First-principles data

[r2SCAN meta-GGA] rhombohedral cadmium sulphite (space group R-3): distance between the nearest sulfur and oxygen atoms = 1.54 Å, distance between the nearest cadmium and oxygen atoms = 2.25 Å
[r2SCAN meta-GGA] monoclinic ScAgAu3 (space group Cm): reflectivity at 450 nm = 54 %, reflectivity at 550 nm = 55 %, reflectivity at 633 nm = 59 %, reflectivity at 650 nm = 59 %
[r2SCAN meta-GGA] tetragonal Ti2Fe2CoIrAl2 (space group P-4m2): magnetic moment per atom = 0.0 μB/atom
[r2SCAN meta-GGA] Ni2Pt (space group Cmcm): Ni-3d N(EF) per eV per Ni atom = 1.26, Pt-5d N(EF) per eV per Pt atom = 0.72
[r²SCAN+rVV10] rhombohedral K2CaSnBr6 (space group R3): ⟨V_Bader⟩(K) = 22.6 Å^3, ⟨V_Bader⟩(Ca) = 13.8 Å^3, ⟨V_Bader⟩(Sn) = 23.3 Å^3, ⟨V_Bader⟩(Br) = 43.3 Å^3
[r2SCAN meta-GGA] trigonal SrSiTeO6 (space group P312): ⟨V_Bader⟩(Sr) = 17.5 Å^3, ⟨V_Bader⟩(Si) = 2.6 Å^3, ⟨V_Bader⟩(Te) = 8.6 Å^3, ⟨V_Bader⟩(O) = 14.5 Å^3
[r²SCAN+U] monoclinic CoMo2Sb2O10 (space group C2/c): ⟨V_Bader⟩(Co) = 9.1 Å^3, ⟨V_Bader⟩(Mo) = 8.9 Å^3, ⟨V_Bader⟩(Sb) = 20.8 Å^3, ⟨V_Bader⟩(O) = 13.3 Å^3
[r2SCAN meta-GGA] orthorhombic Nb6ZnIn (space group Cmmm): worst-axis resistivity scaling figure of merit ρ0 × λ = 16.8 ×10⁻¹⁶ Ω m²
[r2SCAN meta-GGA] monoclinic V2IrPt8 (space group C2/m): abs(m_spin) on V (SOC) = 1.08 μB, abs(m_spin) on Ir (SOC) = 0.14 μB, total spin moment (SOC included) = 1.82 μB per formula unit
[r2SCAN meta-GGA] orthorhombic ZrRuB4 (space group Pbam): average Zr Bader charge = 1.90 e, average Ru Bader charge = -0.04 e, average B Bader charge = -0.47 e
[r2SCAN meta-GGA] rhombohedral Ti2Ir3Ga2 (space group R-3m): L* = 74, CIE a* = 2, b* = -2, metric chroma C*ab = 3
[r2SCAN meta-GGA] tetragonal Pt9ZnSb2 (space group P4/mmm): Pt-5d N(EF) per eV per Pt atom = 0.46, Zn-3d N(EF) per eV per Zn atom = 0.001, Sb-5s N(EF) per eV per Sb atom = 0.007, Sb-5p N(EF) per eV per Sb atom = 0.13
[r2SCAN meta-GGA] tetragonal Zr5Fe4Ir (space group P4/mmm): reflectivity at 450 nm = 49 %, reflectivity at 550 nm = 50 %, reflectivity at 633 nm = 52 %, reflectivity at 650 nm = 52 %
[r2SCAN meta-GGA] hexagonal LaFe3Al2 (space group P6/mmm): bare intraband plasma frequency ħω_p = 2.58 eV, minimum principal-axis bare plasma energy ħω_p,min = 2.47 eV, lowest plasmon energy ħω_pl = 14.76 eV, solar absorptivity of the opaque material = 43 %, VLT (10 nm film) = 19 %, width of the hyperbolic region = 0.00 eV
[r2SCAN meta-GGA] tetragonal CaMg2Au4 (space group I4/mmm) (remark: metallic, and in good metals electrons carry most of the heat): electronic contribution to the thermal conductivity at 300 K (Wiedemann–Franz law) = 66 W/(m K), B/G ratio = 3.00, speed of sound (longitudinal) = 3.40 km/s, transverse speed of sound = 1.63 km/s, mean acoustic wave velocity = 1.84 km/s, Debye characteristic temperature = 203 K, minimum lattice contribution to the thermal conductivity = 0.51 W/(m K)
[r2SCAN meta-GGA] KAlH4 (space group Pnma): elastic modulus c44 = 5.4 GPa, elastic modulus c55 = 9.2 GPa, elastic modulus c66 = 10.6 GPa
[r2SCAN meta-GGA] monoclinic Na2Li2P2S6 (space group C2/m): effective mass of holes in the b direction = 0.86 mₑ, mh* at 10° from [101] = 2.4 mₑ, mh* at 14° from [10−1] = 5.1 mₑ
[r2SCAN meta-GGA] Rb2SnTe3O12 (space group R-3m): splitting of the top two valence bands = 0.00 eV
[r2SCAN meta-GGA] tetragonal Rh2NiAl (space group P4/mmm): distance between the nearest rhodium and aluminum atoms = 2.55 Å, distance between the nearest rhodium and nickel atoms = 2.55 Å
[r2SCAN meta-GGA] ErCoSn (space group Pnma): ⟨V_Bader⟩(Er) = 16.8 Å^3, ⟨V_Bader⟩(Co) = 17.5 Å^3, ⟨V_Bader⟩(Sn) = 26.9 Å^3
[r²SCAN+rVV10] triclinic C13H12CrO5 (space group P-1): effective electron mass in the c direction = 5.2 mₑ, conduction-band effective mass at 11° from the a axis = 7.6 mₑ, effective mass of electrons (8° from the normal to the a–c plane) = 35 mₑ
[r²SCAN+rVV10] Rb2AgU3S8 (space group Cm): saturation magnetic polarisation Js = 0.14 T
[r²SCAN+U] rhombohedral Ba2La2NiW2O12 (space group R-3m): avg. spin mag. moment per Ni (own + induced) = 2 μB
[r²SCAN+U] trigonal TaNbVO6 (space group P-31c): band gap pressure coefficient = -4.6 meV/GPa, calculated slope of Eg versus the natural logarithm of volume = 1.01 eV, calculated dE_g^dir/d ln V = 1.29 eV, d ln μ/d ln V of the magnetic moment μ = 0.37, bulk modulus of elasticity = 220 GPa
[r²SCAN shifted to the HSE06 gap] orthorhombic CaZr2TeO8 (space group Cmmm): long-wavelength index of refraction = 1.96, high-frequency dielectric constant ε∞ = 3.83, refractive index n (λ = 589 nm) = 1.99, birefringence in the long-wavelength limit = 0.106, birefringence at 589 nm = 0.110, constringence = 39
[r2SCAN meta-GGA] MoPd2Si3 (space group Pmc21): plasma frequency = 3.46 eV, RMS Fermi velocity = 5.03 ×10⁵ m/s, ρ·λ = 22.4 ×10⁻¹⁶ Ω m², minimum unscreened plasma frequency = 2.16 eV, largest principal plasma frequency = 3.97 eV, ρ × λ (best axis) = 16.1 ×10⁻¹⁶ Ω m²
[r2SCAN meta-GGA] monoclinic BaAu4Al (space group C2/m): unsigned quadrupole coupling constant (QCC) of Al = 5.39 MHz, highest zero-field quadrupole resonance frequency of the Al nuclei = 1.50 MHz
[r²SCAN+rVV10] rhombohedral ZnNiTe (space group R3m): tellurium 5p occupation number per atom = 4.5, EF-referenced center of mass of the occupied Te 5p partial DOS = -3.12 eV
[r2SCAN meta-GGA] YMg2Al9 (space group R-3m): wavelength at the reflectance minimum = 610 nm, reflectance R(λ_dip) = 74 %
[r2SCAN meta-GGA] tetragonal SrCrFeP2 (space group I-4m2): distance between the nearest chromium and phosphorus atoms = 2.36 Å, distance between the nearest iron and phosphorus atoms = 2.36 Å, distance between the nearest strontium and phosphorus atoms = 3.26 Å
[r2SCAN meta-GGA] monoclinic BiAl(PO4)2 (space group C2/m): E_f = -2.5 eV atom⁻¹
[r²SCAN+rVV10 shifted to the HSE06 gap] BeSc6Br10 (space group P-1): long-wavelength index of refraction = 3.64, high-frequency dielectric constant ε∞ = 13.2, refractive index n (λ = 589 nm) = 1.69, birefringence in the long-wavelength limit = 1.216, birefringence at 589 nm = 0.274, direct absorption onset at α = 1 μm⁻¹ = 0.61 eV